IrPd3Al4 (space group R3) by DFT-r2SCAN → lattice constant a 6.911 Å, lattice constant c 8.297 Å
Au3Ag (space group P-6m2), (11-20) surface, 7.1 Å film by PET-OMat-S (machine-learned potential) → surface energy 0.85 J/m²